DFT results

## ferroelectric orthorhombic HfO2, hafnium-site strontium adjacent to hafnium-site aluminum
DFT (r2SCAN) results
binding energy Eb (positive means attraction) for (Al_Hf-Sr_Hf)[3−] from Al_Hf[1−] + Sr_Hf[2−]: 0.11 eV

## molybdenite (MoS2) (space group P63/mmc), sulfur-site oxygen adjacent to sulfur-site fluorine
hybrid DFT (HSE06) results
binding energy Eb (positive means attraction) for (F_S-O_S)[1+] from F_S[1+] + O_S[0]: 0.31 eV
binding energy Eb (positive means attraction) for (F_S-O_S)[0] from F_S[0] + O_S[0]: 0.32 eV
binding energy Eb (positive means attraction) for (F_S-O_S)[1−] from F_S[1−] + O_S[0]: 0.28 eV

## α-Ge, vacancy adjacent to sulfur at a substitutional site
hybrid DFT (HSE06) results
binding energy Eb (positive means attraction) for Fermi energy at the valence band edge: 1.80 eV
binding energy Eb (positive means attraction) for Fermi energy at mid-gap: 2.31 eV
binding energy Eb (positive means attraction) for Fermi energy at the conduction band edge: 2.09 eV
binding energy Eb (positive means attraction) for neutral defects: 2.53 eV

## α-quartz GeO2 (space group P3121), Hf on Ge's site next to a vacancy of Ge
hybrid DFT (HSE06) results
remark: v_Ge can rearrange into a lower defect
binding energy Eb (positive means attraction) for (Hf_Ge-v_Ge)[0] from Hf_Ge[0] + v_Ge[0]: 2.01 eV
binding energy Eb (positive means attraction) for (Hf_Ge-v_Ge)[1−] from Hf_Ge[0] + v_Ge[1−]: 2.72 eV

## α-quartz SiO2 (space group P3221), N on O's site next to interstitial H
hybrid DFT (HSE06) results
binding energy Eb (positive means attraction) for (N_O-H_i)[1+] from N_O[0] + H_i[1+]: 1.15 eV
binding energy Eb (positive means attraction) for (N_O-H_i)[0] from N_O[1−] + H_i[1+]: 3.70 eV

## A-La2O3, lanthanum-site yttrium adjacent to oxygen-site nitrogen
PBE0 results
remark: the host may rearrange around N_O–Y_La(+2); the host may rearrange around N_O(+2)
binding energy Eb (positive means attraction) for (N_O-Y_La)[2+] from N_O[2+] + Y_La[0]: 0.40 eV

## 4H-SiC, fluorine interstitial adjacent to interstitial carbon
hybrid DFT (HSE06) results
remark: the host may rearrange around C_i–F_i(+3)
binding energy Eb (positive means attraction) for (C_i-F_i)[3+] from C_i[2+] + F_i[1+]: 1.74 eV

## ordered Hf0.5Zr0.5O2 (space group Pc), hafnium-site tantalum adjacent to hafnium-site lanthanum, alloy with ordered site occupancy
hybrid DFT (HSE06) results
remark: some electrons of La_Hf–Ta_Hf(-5) may be the host's own; La_Hf–Ta_Hf(-5) may not be converged; some electrons of Ta_Hf(-4) may be the host's own
binding energy Eb (positive means attraction) for (La_Hf-Ta_Hf)[5−] from La_Hf[1−] + Ta_Hf[4−]: -0.05 eV

## rutile SnO2, tin-site zinc adjacent to tin-site indium
hybrid DFT (HSE06) results
remark: the host may rearrange around In_Sn–Zn_Sn(-1)
binding energy Eb (positive means attraction) for (In_Sn-Zn_Sn)[1−] from In_Sn[1−] + Zn_Sn[0]: 0.53 eV

## beta-Ga2O3 (space group C2/m), gallium-site zirconium adjacent to gallium-site calcium
PBE0 results
binding energy Eb (positive means attraction) for (Ca_Ga-Zr_Ga)[1+] from Ca_Ga[0] + Zr_Ga[1+]: 0.27 eV
binding energy Eb (positive means attraction) for (Ca_Ga-Zr_Ga)[0] from Ca_Ga[1−] + Zr_Ga[1+]: 0.55 eV

## zinc-blende InP (space group F-43m), C on P's site next to P on In's site
hybrid DFT (HSE06) results
binding energy Eb (positive means attraction) for Fermi energy at the valence band edge: 0.92 eV
binding energy Eb (positive means attraction) for Fermi energy at mid-gap: 0.92 eV
binding energy Eb (positive means attraction) for Fermi energy at the conduction band edge: 0.39 eV
binding energy Eb (positive means attraction) for neutral defects: 1.71 eV

## CuAu-I ordered In0.5Ga0.5As (space group P-4m2), missing indium atom adjacent to indium-site silicon, alloy with ordered site occupancy
hybrid DFT (HSE06) results
remark: v_In can rearrange into a lower defect
binding energy Eb (positive means attraction) for (Si_In-v_In)[0] from Si_In[1+] + v_In[1−]: 0.29 eV
binding energy Eb (positive means attraction) for (Si_In-v_In)[1−] from Si_In[1+] + v_In[2−]: 0.59 eV
binding energy Eb (positive means attraction) for (Si_In-v_In)[2−] from Si_In[1+] + v_In[2−] + e⁻: 0.74 eV

## zircon-type HfSiO4, missing oxygen atom adjacent to a missing hafnium atom
hybrid DFT (HSE06) results
remark: the host may rearrange around v_Hf–v_O(+3); v_Hf–v_O(+3) may not be converged; the host may rearrange around v_Hf(+1)
binding energy Eb (positive means attraction) for (v_Hf-v_O)[3+] from v_Hf[1+] + v_O[2+]: 1.37 eV

## theta-Al2O3, aluminum-site silicon adjacent to aluminum-site gallium
DFT (r2SCAN) results
binding energy Eb (positive means attraction) for (Ga_Al-Si_Al)[1+] from Ga_Al[0] + Si_Al[1+]: 0.03 eV
binding energy Eb (positive means attraction) for (Ga_Al-Si_Al)[1−] from Ga_Al[0] + Si_Al[1−]: 0.90 eV

## alpha-BeO, hydrogen interstitial adjacent to a missing oxygen atom
hybrid DFT (HSE06) results
remark: the atom fills the vacancy
binding energy Eb (positive means attraction) for Fermi energy at mid-gap: 3.86 eV

## zinc-blende GaAs (space group F-43m), B on Ga's site next to a vacancy of As
hybrid DFT (HSE06) results
remark: the host may rearrange around B_Ga–v_As(-1); B_Ga–v_As can rearrange into a lower defect; v_As can rearrange into a lower defect
binding energy Eb (positive means attraction) for (B_Ga-v_As)[1−] from B_Ga[0] + v_As[1−]: -0.29 eV

## baddeleyite (ZrO2), missing zirconium atom adjacent to zirconium-site niobium
PBE0 results
remark: v_Zr can rearrange into a lower defect
binding energy Eb (positive means attraction) for (Nb_Zr-v_Zr)[3−] from Nb_Zr[1+] + v_Zr[4−]: 1.20 eV
binding energy Eb (positive means attraction) for (Nb_Zr-v_Zr)[4−] from Nb_Zr[0] + v_Zr[4−]: 0.33 eV

## cubic Sc2O3 (space group Ia-3), F on O's site next to N on O's site
hybrid DFT (HSE06) results
remark: the host may rearrange around F_O–N_O(+5)
binding energy Eb (positive means attraction) for Fermi level at the host's own trapped hole's level: -0.97 eV

## cubic GaP, missing phosphorus atom adjacent to gallium-site magnesium
hybrid DFT (HSE06) results
remark: v_P can rearrange into a lower defect
binding energy Eb (positive means attraction) for Fermi energy at the valence band edge: 1.31 eV
binding energy Eb (positive means attraction) for Fermi energy at mid-gap: 1.05 eV
binding energy Eb (positive means attraction) for neutral defects: 2.35 eV

## zinc-blende ZnS (space group F-43m), interstitial H next to interstitial H
hybrid DFT (HSE06) results
binding energy Eb (positive means attraction) for Fermi energy at the valence band edge: -0.41 eV
binding energy Eb (positive means attraction) for Fermi energy at mid-gap: 1.60 eV
binding energy Eb (positive means attraction) for Fermi energy at the conduction band edge: 0.29 eV
binding energy Eb (positive means attraction) for neutral defects: 3.67 eV

## alpha-CaF2, interstitial fluorine adjacent to calcium-site yttrium
hybrid DFT (HSE06) results
remark: the host may rearrange around Y_Ca–F_i(-2); the host may rearrange around Y_Ca(-1)
binding energy Eb (positive means attraction) for (Y_Ca-F_i)[2−] from Y_Ca[1−] + F_i[1−]: -0.16 eV

## zinc-blende Si0.5Ge0.5, oxygen interstitial adjacent to a missing silicon atom, alloy with ordered site occupancy
hybrid DFT (HSE06) results
remark: v_Si–O_i(-1) can rearrange into a lower defect
binding energy Eb (positive means attraction) for (v_Si-O_i)[1−] from v_Si[1−] + O_i[0]: 1.06 eV

## zircon (ZrSiO4), oxygen-site nitrogen adjacent to oxygen-site fluorine
hybrid DFT (HSE06) results
binding energy Eb (positive means attraction) for Fermi energy at mid-gap: 0.61 eV
binding energy Eb (positive means attraction) for neutral defects: 3.91 eV

## cubic CdTe, missing cadmium atom adjacent to cadmium-site sodium
DFT (r2SCAN) results
binding energy Eb (positive means attraction) for (Na_Cd-v_Cd)[1−] from Na_Cd[1−] + v_Cd[0]: 0.55 eV
binding energy Eb (positive means attraction) for (Na_Cd-v_Cd)[3−] from Na_Cd[1−] + v_Cd[2−]: -0.60 eV

## diamond cubic Si, nitrogen at a substitutional site adjacent to gallium at a substitutional site
DFT (r2SCAN) results
binding energy Eb (positive means attraction) for (Ga_Si-N_Si)[0] from Ga_Si[1−] + N_Si[1+]: 1.23 eV

## rhombohedral LaAlO3 (space group R-3c), Mg on Al's site next to a vacancy of O
hybrid DFT (HSE06) results
binding energy Eb (positive means attraction) for neutral defects: 3.95 eV

## wurtzite GaN (space group P63mc), C on N's site next to a vacancy of Ga
hybrid DFT (HSE06) results
remark: C_N–v_Ga can rearrange into a lower defect
binding energy Eb (positive means attraction) for (C_N-v_Ga)[3−] from C_N[1−] + v_Ga[2−]: -0.27 eV

## ZnTe (space group F-43m), tellurium-site nitrogen adjacent to tellurium-site chlorine
hybrid DFT (HSE06) results
remark: the host may rearrange around Cl_Te–N_Te(-2); the host may rearrange around Cl_Te(-1)
binding energy Eb (positive means attraction) for Fermi energy at the conduction band edge: -0.01 eV

## wurtzite ZnO (space group P63mc), missing oxygen atom adjacent to zinc-site silicon
DFT (r2SCAN) results
binding energy Eb (positive means attraction) for (Si_Zn-v_O)[2+] from Si_Zn[2+] + v_O[0]: -1.14 eV

## β-Si3N4, hydrogen interstitial adjacent to silicon-site aluminum
PBE0 results
binding energy Eb (positive means attraction) for (Al_Si-H_i)[0] from Al_Si[1−] + H_i[1+]: 0.94 eV
binding energy Eb (positive means attraction) for (Al_Si-H_i)[2−] from Al_Si[1−] + H_i[1−]: -0.44 eV